Formula, Space group, Case, Theory, Remark, Density of states within about 0.4 eV of the Fermi level [states/eV per atom]
Ca4LaSe5, I4/mmm, "neutral Se vacancy (next to 2 Ca and 4 La), 30-atom cell", r²SCAN, -, 0.253
RuIr₆Ni, P4/mmm, -, AM05, -, 1.064
La₂Cu₂O₅, Pbam, "Zn_Cu, sublattice concentration 1/8", r²SCAN, -, 0.226
Mg₅AgIn₄, P4/mmm, -, LDA, doubtful, 0.343